Computed values

When a surface Ta atom (bonded to H and 10 Ta, and to C of the adsorbate; level with the adsorbate-free surface's top heavy atom; one of 2 alike) beside the adsorbed product of the step GaMe3 → GaMe2* + Me* on Ta(110) (clean surface) (surface concentration Γ = 0.81 nm⁻²) is calculated with PBEsol ΔSCF on r2SCAN+rVV10 geometries (remark: its lab check passed, but had no case like this; the product may have lower forms), the Ta 4f7/2 BE (vs. EF, one-point calibration to experiment) is 21.88 eV and the XPS chemical shift of Ta 4f7/2 from the substrate component is 0.32 eV.